Calculated properties

RPBE on rev-vdW-DF2 geometries predicts that single Ga atom on freestanding pristine monolayer TaS2 in the 1H phase (remark: not checked against measurements) has a cross-layer diffusion barrier starting at the landing site of 4.74 eV. r2SCAN+rVV10 on rev-vdW-DF2 geometries gives one Fe atom on free-standing monolayer 1H-TaS2 with O in place of one S of the upper face (remark: not checked against measurements; the path crosses beside the opening; assumes that the spin changes freely; noisy, as this method makes the sheet falsely magnetic) an Eb(top→bottom) through the sheet, referenced to the landing site of 2.69 eV, a permeation barrier through the sheet from the lower side, relative to the adsorption site where the atom lands of 2.82 eV and a penetration barrier through the sheet from the most stable site of 2.27 eV.